{"formula": "hydrogen-passivated silicon (001) 2×1 surface at +3.0% strain parallel to the surface", "case": "reaction PH3(g) + H* → PH2* + H2(g) (exchange with a surface group; the two bonds swap partners) at a surface Si atom, in-plane supercell area 2.51 nm²", "xc": "ωB97M-V//r2SCAN+rVV10 with a CCSD(T) cluster correction", "remark": "not checked against measurements", "energy of adsorption before reaction, with negative values for bound states [eV]": -0.32, "reaction energy with both reactants and products at infinite separation [eV]": -0.23, "energy change from separated reactants to products still adsorbed on the surface [eV]": -0.27, "energy required to desorb the gaseous product [eV]": 0.04}
{"formula": "bare (001) surface of the monoclinic polymorph of WO3", "case": "ordered monolayer of the alcohol C10H5F17O (R-OH → RO* + H*, R = 1H,1H,2H,2H-perfluorodecyl, H* on a surface anion), grafting density 1.84 molecules/nm², 1 per simulation cell", "xc": "rev-vdW-DF2", "remark": "this kind of calculation missed its lab check; such tilts were far too large; protons moved, so the layer isn't quite the equation's product", "chain tilt with respect to the substrate normal [°]": 63}
{"formula": "clean Si(001)-2×1, with one P atom in the nearest like top site that isn't bonded to the site", "case": "reaction SiH2Cl2(g) → SiHCl2* + H* (dissociative adsorption) at the two atoms of one dimer (bare Si and bare Si), 2.36 nm² cell", "xc": "RPBE//r2SCAN+rVV10", "remark": "not checked against measurements", "energy of adsorption before reaction, with negative values for bound states [eV]": 0.21, "reaction energy from separated reactants to product [eV]": -1.69}
{"formula": "methylated amorphous SiO2 (a model of SiOCH), with 2.8 Si-CH3 and 1.4 OH per nm², carrying the product of O-H* + Mo(NtBu)2(NMe2)2 → O-Mo(NtBu)2(NMe2)* + HNMe2", "case": "H2 adsorbed, 1.45 nm² cell, gas at 10 Pa", "xc": "transition-state theory on optB88-vdW//r2SCAN+rVV10", "remark": "not checked against measurements; one patch of a glass that a learned potential made; the reference surface relaxed to a lower form; the slab may have a lower form", "log10(θ) at adsorption-desorption equilibrium for the intact molecule, 250 °C, reactions ignored": -7.9}
{"formula": "carbon-depositing step CH2C* → CH2* + C* on mixed nitrogen/titanium-terminated TiN(100)", "xc": "optB88-vdW//rev-vdW-DF2", "remark": "the same calculation in rev-vdW-DF2 missed its lab check; the surface itself rearranges; only an estimate, as no saddle converged; the top lies below the separated reactants or products", "activation energy (E_a) relative to the adsorbed reactant state [eV]": 1.70}
{"formula": "clean Ir(111) surface", "case": "S atom (bonded to 3 Ir of the surface) of adsorbed atomic S, at a coverage of 0.98/nm²", "xc": "r2SCAN+rVV10", "S–Ir bond length to the surface [angstrom]": 2.29, "z coordinate relative to the highest non-hydrogen atom of the slab without adsorbate [angstrom]": 1.7}
{"formula": "epsilon-CoSi", "case": "substitutional nitrogen impurity at the silicon site (N_Si)", "xc": "PBEsol", "remark": "not checked against measurements", "trace of the relaxation volume tensor [Å^3]": 0.1, "local moment of the impurity atom [Bohr magnetons]": 0.0, "ΔM_tot (defective minus pristine cell) [Bohr magnetons]": 0.0, "strain derivative of the formation energy under tensile biaxial strain in the (001) plane [meV/%]": -2, "formation energy change per unit tensile strain under [100] uniaxial stress [meV/%]": -1}
{"formula": "TaN", "sg": "No. 187", "case": "He at a vacancy trap on the Ta sublattice, helium with 6 N and 8 Ta in its coordination shell", "xc": "RPBE on rescaled r2SCAN geometries", "remark": "not checked against measurements", "binding energy E_b between the vacancy and the He interstitial (zero-point vibrations omitted, positive if binding is favourable) [eV]": 3.91, "E_b(He–vacancy) for interstitial He (positive = bound, incl. r²SCAN ZPE) [eV]": 3.98}
{"formula": "amorphous HfO2 with 6.7×10¹⁴ F atoms/cm²", "case": "reaction Hf* + 4 F* + 4 SiI4(g) → Hf vacancy + HfI4(g) + 4 SiFI3(g) at a top Hf atom (originally bonded to 5 F and 1 O), 1.19 nm² slab cell", "xc": "RPBE//r2SCAN+rVV10", "remark": "r2SCAN+rVV10 missed its lab check on which materials etch; one patch of a glass that a learned potential made; the surface is metastable, as it has a lower form", "energy change of the overall reaction per etched atom [eV]": 1.07}
{"formula": "amorphous In-Ga-Zn-O (In:Ga:Zn = 3:2:1)", "case": "O atom (bonded to 2 In and 2 Ga; 3.17 Å from the defect) at an O vacancy holding two H (charge +2; as one H on metal and a hydroxyl; the missing O was bonded to 2 In and 1 Zn; nearest metals In at 1.9 Å, Zn at 2.3 Å, In at 2.6 Å, Ga at 2.9 Å and Ga at 3.3 Å)", "xc": "HSE06 on r2SCAN geometries", "remark": "such values missed their lab check; a learned potential made the glass; the sign means little, as η is near 1", "oxygen-17 quadrupolar coupling C_Q [MHz]": -3.10}
{"formula": "wurtzite GaN", "sg": "P63mc", "case": "Hg on Ga's site, charge -1, no free-carrier scattering, 1e20 defects/cm³, averaged over directions", "xc": "r2SCAN + T-matrix and Boltzmann transport", "remark": "this method missed its lab check on dopants that give free carriers; the defect's scattering is probably a little low", "phonon thermal conductivity k_ph at 300 K for a Casimir length of 20 nm [W/m-K]": 16.7, "phonon thermal conductivity k_ph at 300 K for a Casimir length of 100 nm [W/m-K]": 36.3, "phonon thermal conductivity k_ph at 300 K for a Casimir length of 1000 nm [W/m-K]": 60.0}
{"formula": "aqueous [GeCl(H2O)2]⁺", "case": "trigonal pyramidal, singlet", "xc": "B3LYP-D4/C-PCM with 12 explicit outer waters", "average Ge–Cl bond length [angstrom]": 2.305, "average Ge–O_w bond distance [angstrom]": 2.013, "number of solute–H···OH₂ hydrogen bonds to the outer waters": 4, "number of hydrogen bonds accepted from outer-sphere water molecules": 1}